Computed values

With LDA, we obtain for SiGe (space group Fmmm) (at 2 GPa) a V/N of 21.6 Å³/atom. With r²SCAN+D3(BJ), we obtain for Li6YLuP4 (space group C2/m) a V/N of 15.4 Å³/atom.